First-principles data

With r2SCAN+rVV10, we obtain for the reaction [C5H14NSi]* + Mo(NMe2)4 → NMe2* + [C5H14NSi]Mo(NMe2)3* (Mo(NMe2)4 = tetrakis(dimethylamido)molybdenum) at a full inhibitor layer of (dimethylamino)trimethylsilane (bound by SiMe3(NMe2) → SiC5H14N* + ½ H2; 2.0 per nm²) on bare W(110) surface (in-plane cell area 1.48 nm²) a shorter active Mo-N distance in the transition state of 2.55 Å, a reacting Mo-N distance at the transition state (longer of two) of 3.63 Å and an interatomic distance between the reacting nitrogen and tungsten atoms at the transition state of 2.30 Å. With r2SCAN+rVV10, we obtain for the reaction Mo(MeCp)(CO)2(NO) → Mo(MeCp)(CO)(NO)* + CO (Mo(MeCp)(CO)2(NO) = dicarbonyl(methylcyclopentadienyl)(nitrosyl)molybdenum) at a full inhibitor layer of acetylacetone (enol) (bound by Hacac + NH2* → C5H7O2* + NH3; 3.4 per nm²), less one molecule per cell, on a-Si<sub>3</sub>N<sub>4</sub> surface bearing 4.3 NH<sub>2</sub> groups and 4.3 NH groups per nm² (in-plane cell area 1.16 nm²) (remark: an unconfirmed saddle; one patch of a glass that a learned potential made; the slab has a lower form) an interatomic distance between the reacting molybdenum and nitrogen atoms at the transition state of 2.34 Å and an interatomic distance between the reacting molybdenum and carbon atoms at the transition state of 2.53 Å.